When orthorhombic Ca5Bi2Sb2 in Cmce, No. 64 is calculated with r2SCAN+rVV10, the average volume per atom is 31 A^3/atom.
We ran r2SCAN on orthorhombic Bi2CrO6 in Aea2, No. 41 and found that its distance between the nearest chromium and oxygen atoms is 1.63 angstrom and its distance between the nearest bismuth and oxygen atoms is 2.28 angstrom.
When orthorhombic PrOs2B2 in Fddd, No. 70 is calculated with r2SCAN, the reflectance at 450 nm is 43 %, the reflectance at 550 nm is 52 %, the reflectance at 633 nm is 54 % and the reflectance at 650 nm is 54 %.
When orthorhombic In5Ge in Cmmm, No. 65 is calculated with r2SCAN, the worst-axis resistivity scaling figure of merit ρ_0 × λ is 16.2 ×10⁻¹⁶ Ω m².
We ran r2SCAN on tetragonal Ti5Ru4Ga in P4/mmm, No. 123 and found that its distance between the nearest titanium and ruthenium atoms is 2.62 angstrom and its distance between the nearest titanium and gallium atoms is 2.73 angstrom.
When monoclinic K3Mg2US6 in C2/m, No. 12 is calculated with r2SCAN, the electron band mass is 7.60 m0.
When TiTaGeC in P63mc is calculated with r2SCAN, the average QTAIM atomic volume of Ti is 9.3 Å³, the average QTAIM atomic volume of Ta is 13.1 Å³, the average QTAIM atomic volume of Ge is 20.2 Å³ and the average QTAIM atomic volume of C is 12.1 Å³.
When monoclinic Y6Si2BiTe3 in C2/m, No. 12 is calculated with r2SCAN+rVV10, the reflectance at 450 nm is 34 %, the reflectance at 550 nm is 35 %, the reflectance at 633 nm is 38 % and the reflectance at 650 nm is 39 %.
When cubic MgFe5 in F-43m, No. 216 is calculated with r2SCAN, the absorption cross section per unit volume of a small sphere in water from 400 to 700 nm is 16 μm²/μm³ and the absorption cross section per unit volume of a small sphere in water from 700 to 1350 nm is 5.7 μm²/μm³.
We ran r2SCAN on tetragonal NiAgAu in P4/nmm, No. 129 and found that its N(E_F) is 0.62 per eV per atom.
We ran r2SCAN+U on monoclinic BaCaVF7 in P2_1/c, No. 14 and found that its average volume per atom is 14 A^3/atom.
When Ac2BiNiO6 in C2/m is calculated with r2SCAN+U, the magnetic moment is 0.1 μB/atom.
We ran r2SCAN+U on orthorhombic Li2Ni(PO4)F in Pnma, No. 62 and found that its formation energy is -2.5 eV/atom.
When hexagonal HfPtGa in P-62c, No. 190 is calculated with r2SCAN, the DOS(E_F) (with SOC) is 0.26 per eV per atom.
When rhombohedral Y8CTe3S3 in R-3m, No. 166 is calculated with r2SCAN+rVV10, the N(E_F) is 0.48 per eV per atom.
We ran r2SCAN+rVV10 on K2NaLaBr6 in P21/c and found that its average QTAIM atomic volume of K is 22.2 Å³, its average QTAIM atomic volume of Na is 9.5 Å³, its average QTAIM atomic volume of La is 21.5 Å³ and its average QTAIM atomic volume of Br is 43.4 Å³.